First-principles data

HfTi4Se10 (P-3m1), -2.4% biaxial strain in the (0001) plane / GGA-PBE / DOS near E_F (about ±0.4 eV): 0.312 states/eV per atom
MnFeNi2 (Pmmm, orthorhombic), +1.5% biaxial strain in the (010) plane, other dimensions held / GGA-PBEsol / DOS near E_F (about ±0.4 eV): 0.945 states/eV per atom / largest atomic spin magnetic moment: 2.966 μ_B / strain energy: 5.662 meV per atom / mean in-plane stress (negative in compression): 5.506 GPa
V3PdHg8 (P4/mmm, tetragonal), on the lattice of V3PdZn8 / GGA-PBEsol (remark: doubtful: the average over energy may be far from the value at the Fermi level itself, and can even change the other way) / DOS near E_F (about ±0.4 eV): 0.720 states/eV per atom
ordered NbS1.5Te0.5 (P-3m1, trigonal) / rev-vdW-DF2 (remark: doubtful) / DOS near E_F (about ±0.4 eV): 0.738 states/eV per atom
GeInSb3Te7 (P3m1, trigonal) / GGA-PBEsol / DOS near E_F (about ±0.4 eV): 0.195 states/eV per atom
TaWO4 (Pmn21, orthorhombic) / GGA-PBEsol / DOS near E_F (about ±0.4 eV): 0.386 states/eV per atom
siegenite (CoNi2S4), at 4 GPa / DFT-LDA / DOS near E_F (about ±0.4 eV): 0.488 states/eV per atom
TaGeSi (Pmc21, orthorhombic) / GGA-PBEsol / DOS near E_F (about ±0.4 eV): 0.419 states/eV per atom
MoAl5 (P6322, hexagonal) / r²SCAN / DOS near E_F (about ±0.4 eV): 0.183 states/eV per atom
VMo3Ge4Si4 (Imm2, orthorhombic), +2.4% biaxial strain in the (001) plane, other dimensions held / DFT-LDA / DOS near E_F (about ±0.4 eV): 0.321 states/eV per atom
spinel CuTi2S4, -1% biaxial strain in the (001) plane / GFN1-xTB (tight binding) / DOS near E_F (about ±0.4 eV): 1.007 states/eV per atom / strain energy: 1.045 meV per atom / mean in-plane stress (negative in compression): -1.053 GPa
Ti3AgS3 (P63/mmc, hexagonal) / SCAN / DOS near E_F (about ±0.4 eV): 0.830 states/eV per atom